{"formula": "H2O* on Ir(100)", "xc": "RPBE//rev-vdW-DF2", "remark": "the same calculation in rev-vdW-DF2 missed its lab check", "adsorption energy (negative if bound) [eV]": -0.14}
{"formula": "SiH4* on (CH3)3CN-precovered Mo(321), 3.0 (CH3)3CN nm⁻²", "case": "A = 1.67 nm²", "xc": "RPBE//rev-vdW-DF2", "remark": "the same calculation in rev-vdW-DF2 missed its lab check on clean surfaces; the layer rearranges into a higher form than its reference, and a lower one may exist; an adsorbed state may be short-lived; it may split as it lands; the layer has a lower arrangement that the search missed; the search may have missed a lower arrangement of the layer", "adsorption energy (negative if bound) [eV]": -0.20}